{"compound": "PtCo₄Mn₃", "space_group": "P4̄m2, tetragonal", "method": "MVS", "density of states within about 0.2 eV of the Fermi level [states/eV per atom]": 1.344, "spin polarisation near the Fermi level [%]": 3.13, "largest spin moment on one atom [μB]": 4.031}
{"compound": "ScP", "space_group": "P6̄m2, hexagonal", "system": "under uniaxial strain of +3% in the [112̄0] direction, other dimensions fixed", "method": "HSE06", "density of states within about 0.2 eV of the Fermi level [states/eV per atom]": 0.066}
{"compound": "Hf₅N₄", "space_group": "I4/m, tetragonal", "system": "(110) in-plane biaxial strain of -3.6%", "method": "mBEEF", "remark": "doubtful: the k-mesh, or the interpolation on it, may be too coarse", "density of states within about 0.2 eV of the Fermi level [states/eV per atom]": 0.420}
{"compound": "Heusler Co₂FeGe", "space_group": "Fm3̄m, cubic", "system": "(110) in-plane biaxial strain of -1%", "method": "PBEsol", "remark": "doubtful: the average over energy may be far from the value at the Fermi level itself, and can even change the other way", "density of states within about 0.2 eV of the Fermi level [states/eV per atom]": 1.122}
{"compound": "MoZr2Se3Te3", "space_group": "P3m1", "method": "HSE06", "density of states within about 0.2 eV of the Fermi level [states/eV per atom]": 0.172}
{"compound": "SiC", "space_group": "P4̄m2, tetragonal", "method": "MS2", "density of states within about 0.2 eV of the Fermi level [states/eV per atom]": 0.244}
{"compound": "Mo6PtNi2", "space_group": "P-3m1", "method": "HISS", "density of states within about 0.2 eV of the Fermi level [states/eV per atom]": 0.715}
{"compound": "V₂FeSi₂", "space_group": "P4/mbm, tetragonal", "method": "PBEsol+SOC", "density of states within about 0.2 eV of the Fermi level [states/eV per atom]": 0.725, "largest spin moment on one atom [μB]": 1.368, "largest orbital moment on one atom, in size [μB]": 0.035}